At the DFT-r2SCAN level, a Si vacancy near the interface of Si4O5N2 on Si(001) (0.6 Å into the Si from interface 2, at a site bonded to 2 O + 2 Si, Fermi level at the VBM of Si, against Si) (remark: one site in one model; a nearby site is lower; a lower state of another sort isn't counted; the defect moves or rebonds away from this site; includes a wider rearrangement of the stack; probably a metastable form; not checked against measurements) shows a formation energy (q = -2) of 4.49 eV. According to rev-vdW-DF2, the band of the antisymmetric Mo-Cl stretch of Cl bonded to Mo (the higher in wavenumber of 2 such; one mode per cell) at the reacting site before the step O-MoCl4* + H2O + H2O → O-MoCl3(OH)* + HCl + H2O (earlier: MoCl5 binds at O-H and loses Cl as HCl) on hydroxylated α-cristobalite SiO2(101) (single silanols, 4.9 OH/nm²) (simulation cell of 1.6 nm²) (remark: not checked against measurements) has an absolute IR intensity A per cell (E-field perpendicular to the surface) of 0.3 km/mol. At the HISS level, an O vacancy near the interface of Hf0.5Zr0.5O2/SiO2 on Si(001) (0.1 Å into the amorphous Hf0.5Zr0.5O2 from interface 3, the second interface of SiO2 with Hf0.5Zr0.5O2, at a site bonded to 1 Si + 1 Zr) (remark: one site in one model; one charge is only metastable; the same calculation in HSE06 missed its lab check) shows an energy of the +1/0 charge transition level above the valence-band maximum of silicon of -0.86 eV. According to HSE06 on r2SCAN geometries, an O atom (bonded to 2 In and 1 Zn; 2.92 Å from the defect) at interstitial H (charge +1; as a hydroxyl; nearest metals In at 2.7 Å, Zn at 2.8 Å, In at 2.8 Å, In at 3.1 Å and In at 3.1 Å) in InGaZnO4 quenched into the amorphous state at 270 K ps⁻¹ (remark: such values missed their lab check; a learned potential made the glass; includes a lasting rearrangement of the glass) has a C_Q(¹⁷O) of -5.41 MHz. According to r2SCAN+rVV10, Al_3 on clean Ta-terminated θ-TaN(0001) (lowest-energy structure found, unreacted with the surface) (remark: this method missed its lab check; the program warned about an electronic state; the slab's magnetism may be an artefact) has a per-atom dissociation energy of the supported cluster into isolated adatoms of 0.31 eV, a dissociation energy for loss of one atom as an isolated adatom of 0.80 eV, an E_form per atom (vs. bulk metal) of -0.75 eV and a per-atom atomization energy of the supported cluster, to free atoms and the bare surface of 4.49 eV. At the ωB97M-V//ωB97X-D3(BJ) level, the gas-phase electron–O3 collision process yielding the O2⁺ fragment ion, a neutral O atom and 2 free electrons (parent molecule: ozone) (remark: spin-contaminated) shows a thermodynamic threshold energy at 0 K of 12.93 eV. According to transition-state theory on ωB97M-V//r2SCAN+rVV10, the reaction Cl* + SiH3Me → H* + SiH2MeCl (SiH3Me = methylsilane) on silicon (100) surface, 2×1 dimer reconstruction, with one chlorine atom on each dimer atom (surface cell area 1.18 nm², p = 10 Pa) (remark: r2SCAN+rVV10 missed its lab check on sticking probabilities) has an Arrhenius parameter E_a for the rate constant from the adsorbed state at 250 °C of 1.52 eV, a log10[k(250 °C)/s⁻¹] for the adsorbed precursor state reacting of -3.8, a log10 of the rate constant of the reverse reaction in s⁻¹ at 250 °C of -2.7 and a log10 of the reaction probability per impingement at T = 250 °C of -17.2. At the RPBE-D3//r2SCAN+rVV10 level, BF3 on the AlN(0001) surface with 3/4 ML NH2 and 1/4 ML NH3 on the top Al atoms (adsorbed without dissociation, 1.00/nm²) (remark: not checked against measurements; the slab has an unscreened polarization field) shows a ΔE_ads (negative means binding) of -0.95 eV. According to B2GP-PLYP-D3(BJ)//ωB97X-D3(BJ), the process e⁻ + SO2(OH) → SO2⁻ + OH (DEA, gas phase) (remark: not checked against measurements) has a thermodynamic threshold energy at 0 K of -0.08 eV. According to optB88-vdW//rev-vdW-DF2, the reaction Ru(PhEt)(chd)* → Ru(cyclo[CH2CHCHCHCHCH])(PhEt)* + H* on Ru(0001) precovered with 5.0 H per nm² (1.59 nm² cell, PhEt: ethylbenzene, chd: 1,3-cyclohexadiene) (remark: the same calculation in rev-vdW-DF2 missed its lab check on clean surfaces' barriers; the search may have missed a lower arrangement of the layer; any barrier to entering the layer is left out) has an energy of the activated complex relative to the reactant in the gas phase of -0.71 eV. At the r2SCAN+rVV10//rev-vdW-DF2 level, CH3C(O)O* + O* → CH2C(O)O* + OH* on Mo(321) (remark: the same calculation in rev-vdW-DF2 missed its lab check) shows a transition-state energy relative to the separately adsorbed reactants of 1.23 eV. At the harmonic transition-state theory on r2SCAN+rVV10//rev-vdW-DF2 level, the loss of one H atom from adsorbed CH2NH to the Pt(111) surface, leaving CHNH* and H* (remark: the same calculation in rev-vdW-DF2 missed its lab check on barriers) shows a base-10 logarithm of the forward reaction rate constant in s⁻¹ at 200 °C of 7.1, a base-10 logarithm of the forward reaction rate constant in s⁻¹ at 300 °C of 8.3, a base-10 logarithm of the forward reaction rate constant in s⁻¹ at 400 °C of 9.1, a 300 °C reverse rate constant per site at unit coverages, log10(k/s⁻¹) of 4.1 and a log10 of the fraction of gas-phase collisions with the surface that lead to reaction at 300 °C of 0.0. According to RPBE//rev-vdW-DF2, the reaction AlCpI* → Al(Cp)* + I* on Al-terminated Al3Ti(110) (remark: this method puts whole depositions too far uphill) has a surface reaction energy ΔE, each adsorbate in its own cell of -0.12 eV. At the DFT-PBEsol level, substitutional Ni on the Cu site in θ-copper dialuminide (remark: not checked against measurements) shows a relaxation volume ΔV_rel of -2.8 Å^3, a slope of the defect formation energy versus biaxial strain in the (001) plane (tensile positive) of 21 meV/% and a slope of defect formation energy vs. axial tensile strain, uniaxial stress in the [100] direction of 7 meV/%. At the scalar-relativistic LDA level, an isolated neutral Hf–Re atom pair (lowest-energy state found, zero impact parameter, as a function of c.m. collision energy) (remark: not checked against measurements; lacks spin-orbit coupling, which matters here) shows a minimum internuclear distance at a collision energy of 1 eV of 1.674 Å, a minimum internuclear distance at a collision energy of 3 eV of 1.631 Å, a minimum internuclear distance at a collision energy of 10 eV of 1.530 Å, a minimum internuclear distance at a collision energy of 30 eV of 1.384 Å and a minimum internuclear distance at a collision energy of 100 eV of 1.176 Å. According to r2SCAN+rVV10 on rescaled r2SCAN geometries, C at a vacancy trap on the N sublattice of zirconium nitride (space group Fm-3m) (C at a site neighboring 6 Zr) (remark: not checked against measurements) has a binding energy E_b between the vacancy and the C interstitial (zero-point vibrations omitted, positive if binding is favourable) of 6.10 eV and a C–vacancy binding energy (relative to interstitial C, positive for attraction, with r2SCAN ZPE correction) of 6.10 eV. According to DFT-r2SCAN, an O atom (neighbours Ga at 1.85 Å (which has 4 O), Zn at 1.99 Å (4 O), In at 2.07 Å (4 O); 2.1 Å from the defect) at an O vacancy (charge +2; the missing O was bonded to 2 In and 1 Zn; nearest metals In at 2.5 Å, In at 2.5 Å, Zn at 2.6 Å, Ga at 2.7 Å and Ga at 3.4 Å) in amorphous In-Ga-Zn oxide (In:Ga:Zn = 2:1:1) (remark: not checked against measurements; a learned potential made the glass; without the cell's charged background, about 0.2 eV higher per unit of positive charge; with the core hole its sign may differ) has a ΔE_B(O 1s, initial state) with respect to the pristine-film O average of 0.67 eV and an initial-state O 1s core-level shift (CLS) from the same atom's binding energy in the pristine structure of 0.84 eV. According to DFT-PBEsol, perovskite BaSnO3 ((111) film at +2% biaxial strain, space group R-3c, pseudocubic axes a ≤ b ≤ c, single domain at 0 K and fixed strain) (remark: not checked against measurements; functionals give different space groups; the gap is narrow, which makes responses unsure) has an effective out-of-plane k value over ±1 MV/cm of 22.0, an induced polarization along the film normal at E = 1 MV/cm of 1.86 μC cm⁻² and an electrostatic energy density stored at 1 MV/cm along the film normal of 0.93 J/cm³. At the r2SCAN+rVV10//rev-vdW-DF2 level, Al3Zr5 (space group I4/mcm) (remark: a lower electronic state may exist) shows a heat of formation at 298 K from harmonic phonons of -0.437 eV per atom. At the detailed balance with unit sticking on RPBE//rev-vdW-DF2 level, WOCl3 adsorbed on W(110) (remark: the same calculation in rev-vdW-DF2 missed its lab check on binding energies) shows a log10(k_des/s⁻¹) at 200 °C of -16.4, a log10(k_des/s⁻¹) at 300 °C of -10.2 and a log10(k_des/s⁻¹) at 400 °C of -5.9. At the RPBE//rev-vdW-DF2 level, CHCHCCHCH adsorbed on Co/Si-terminated CoSi2(110) (remark: the same calculation in rev-vdW-DF2 missed its lab check) shows a ΔE_form (ref. CH4(g) and H2(g)) of 6.17 eV. At the PBEsol + spin-orbit coupling + Landauer transport level, the Σ43 (335)[1-10] symmetric tilt grain boundary in fcc Ir (remark: the same calculation in r2SCAN missed its lab check) shows an area-specific resistance of 0.641 fΩ m², an average electron reflection coefficient of 54.5 % and a Landauer conductance per unit cross-sectional area of 0.8506 ×10¹⁵ S/m². According to transition-state theory on rev-vdW-DF2//r2SCAN+rVV10, the reaction O-H* + Ru(EtCp)2 → O-Ru(EtCp)* + EtCpH (Ru(EtCp)2 = bis(ethylcyclopentadienyl)ruthenium) at a full inhibitor layer of acetylacetone (enol) (bound by Hacac + OH* → C5H7O2* + H2O; 3.1 per nm²), less one molecule per cell, on a-Ta2O5 with an OH site density of 4.7 sites/nm² (surface cell area 1.27 nm², p = 10 Pa) (remark: not checked against measurements; a lower path may exist; one patch of a glass that a learned potential made; the slab has a lower form; with estimated vibrations) has an Arrhenius parameter E_a for the rate constant from the adsorbed state at 250 °C of 2.41 eV, a log10[k(250 °C)/s⁻¹] for the adsorbed precursor state reacting of -11.2, a log10 of the rate constant of the reverse reaction in s⁻¹ at 250 °C of 2.2 and a log10 of the reaction probability per impingement at T = 250 °C of -21.2. At the r2SCAN on r2SCAN+rVV10 geometries level, an I atom (bonded to C, and to 2 Cu of the surface) of intact adsorbed CH3I on clean Cu(111) surface (adsorbed at an areal density of 1.14/nm²) shows a Bader effective charge of iodine in the ground state of 0.08 e, a Bader charge on I in the core-hole state, including the charge of the hole of 0.26 e and an adsorbate Bader electron gain in the core-hole state (overstates charge transfer) of 0.82.